DFT results

Within DFT-LDA, trigonal WSSe [P3m1] (P3m1 order with 20% unlike pairs) (remark: doubtful: it includes the strain energy of another functional's geometry) is found to have a formation energy of -0.81 eV per atom.
Within LAK, orthorhombic GeIrSi [Pnma] (remark: doubtful: it includes the strain energy of another functional's geometry) is found to have a formation energy of -0.18 eV per atom.
Within WC, monoclinic Ag7AuCd2Sb [Cm] (remark: doubtful: it includes the strain energy of another functional's geometry) is found to have a formation energy of -0.04 eV per atom.
trigonal Hf2NbS3Te3 [P3m1] was studied in HSE06+D3(BJ) (remark: doubtful: it includes the strain energy of another functional's geometry), where its formation energy equals -1.16 eV per atom.
Within HSE06 hybrid DFT, orthorhombic HfCoGa2 [Cmcm] is found to have a formation energy of -0.39 eV per atom.
trigonal RaAs2O6 [P-31m] was studied in HSE06 hybrid DFT, where its formation energy equals -1.81 eV per atom.
hexagonal SrAgIn [P-62m] was studied in r2SCAN+SOC, where its formation energy equals -0.42 eV per atom.
Ti2NiAl3 [Cmmm] was studied in DFT (PBEsol), where its formation energy equals -0.46 eV per atom.
orthorhombic Sn5S3Se2 [Immm] was studied in PET-MAD-S 1.6 (machine-learned potential), where its formation energy equals -0.42 eV per atom.
Within DFT-LDA, tetragonal TaCoPt2Al4 [P4/mmm] is found to have a formation energy of -0.57 eV per atom.
Within SevenNet-0 (machine-learned potential), In3AlP2Bi2 [P1] is found to have a formation energy of -0.08 eV per atom.
tetragonal MnCoZn2 [P4/mmm] was studied in HSE06 hybrid DFT (remark: doubtful), where its formation energy equals -0.13 eV per atom.
Within DFT (PBEsol), orthorhombic PdTeSe [Pmn21] is found to have a formation energy of -0.30 eV per atom.
V2Rh2In [I4/mmm] was studied in MACE-MPA-0 (machine-learned potential), where its formation energy equals -0.38 eV per atom.
Within PET-MAD-S 1.6 (machine-learned potential), rhombohedral Ga2B2N3Sb [R3m] (remark: doubtful: it includes the strain energy of another functional's geometry) is found to have a formation energy of -0.33 eV per atom.
orthorhombic Au2Cu3NiBi2 [Amm2] was studied in MS-PBEl (remark: doubtful: it includes the strain energy of another functional's geometry), where its formation energy equals 0.11 eV per atom.